{"compound": "H in Mo with 150 ppm of Sc impurities at 95 °C", "method": "PBE with harmonic solubility and trapping", "log10 of the apparent Sieverts' constant in mol/(m³ Pa^½)": -7.99}